First-principles data

crystal, system, theory, remark, energy penalty for substitutional occupancy by Bi relative to its most stable state there [eV], excess energy of the Bi_Rh–V_Rh defect complex over the most favorable Bi state there [eV]
"diffusion of Bi along the Rh(111)–α-quartz SiO2(0001) coincidence boundary, SiO2 being O-terminated", "13:4 supercell match, relative rotation 13.9°, with the strain (-1.5% and -1.5%) applied to SiO2", RPBE, the same calculation in r2SCAN missed its lab check; an idealized interface, 0.20, 0.00